Simulation summary

Li₂MnTi₃O₈ in P31c was studied in r2SCAN+U, with HSE06's ε∞, where its highest vibration at Γ, with the longitudinal shift equals 796 cm⁻¹ and its largest principal refractive index equals 2.15.
Within r2SCAN+U, with PBEsol+U's ε∞, Fe₅(PO₄)₄ in P1̄ is found to have a highest vibration at Γ, with the longitudinal shift of 1224 cm⁻¹ and a polar coupling factor 1/ε∞ − 1/ε0 of 0.152.
Within r2SCAN, with HSE06's ε∞, K₃MoO₄ in Pmn2₁ is found to have a highest vibration at Γ, with the longitudinal shift of 789 cm⁻¹.
Within r2SCAN+U, with HSE06's ε∞, Mg₂CoNb₂O₈ in C2/c is found to have a highest vibration at Γ, with the longitudinal shift of 865 cm⁻¹.